When TiFe$_2$Co$_5$ [I4/mmm] is calculated with r2SCAN, the ε$_2$^inter(3 eV) is 26 and the ε$_2$^inter(5 eV) is 5.5. We ran r2SCAN on Ba2PdTaO6 [Fm-3m] and found that its ε$_2$^inter(3 eV) is 1.4 and its ε$_2$^inter(5 eV) is 3.5. When YNb2Ru5B2 [Cmmm] is calculated with r2SCAN, the ε$_2$^inter(0.5 eV) is 26, the ε$_2$^inter(0.75 eV) is 16, the ε$_2$^inter(1 eV) is 18, the ε$_2$^inter(1.25 eV) is 25, the ε$_2$^inter(1.5 eV) is 25 and the ε$_2$^inter(2 eV) is 30. We ran r2SCAN+rVV10 on AgIn$_5$Te$_8$ [F$\bar{4}$3m] and found that its ε$_2$^inter(0.5 eV) is 2.1, its ε$_2$^inter(0.75 eV) is 1.9, its ε$_2$^inter(1 eV) is 3.1, its ε$_2$^inter(1.25 eV) is 4.0, its ε$_2$^inter(1.5 eV) is 4.3 and its ε$_2$^inter(2 eV) is 5.5. When HfZrZn$_2$Ga$_2$ [P$\bar{3}$m1] is calculated with r2SCAN, the ε$_2$^inter(0.5 eV) is 15, the ε$_2$^inter(0.75 eV) is 18, the ε$_2$^inter(1 eV) is 23, the ε$_2$^inter(1.25 eV) is 24, the ε$_2$^inter(1.5 eV) is 24 and the ε$_2$^inter(2 eV) is 20. We ran r2SCAN on Ag$_7$Au$_2$Al$_2$ [C2/m] and found that its ε$_2$^inter(3 eV) is 7.9 and its ε$_2$^inter(5 eV) is 3.8. When AuInSb2 [P2/m] is calculated with r2SCAN+rVV10, the ε$_2$^inter(3 eV) is 11 and the ε$_2$^inter(5 eV) is 3.6. We ran r2SCAN on ZnSiP [C2/m] and found that its ε$_2$^inter(0.5 eV) is 0.05, its ε$_2$^inter(0.75 eV) is 0.04, its ε$_2$^inter(1 eV) is 0.23, its ε$_2$^inter(1.25 eV) is 0.78, its ε$_2$^inter(1.5 eV) is 0.88 and its ε$_2$^inter(2 eV) is 2.5.